First-principles data

DFT-HSE06 predicts that Hf substituting for Nb (next to 1 C and 5 N) in Ti5Nb3C2N6 (Pm) (1 in 6) has a D(E) averaged from about 0.4 eV below to about 0.4 eV above EF of 0.302 states/eV per atom. DFT-r2SCAN gives the Mg_Ca defect (next to 8 Au, 4 Bi and 2 Ca) in Ca₂Au₃Bi (P6/mmm, hexagonal) (with 12.5% magnesium) (remark: doubtful) a D(E) averaged from about 0.4 eV below to about 0.4 eV above EF of 0.333 states/eV per atom.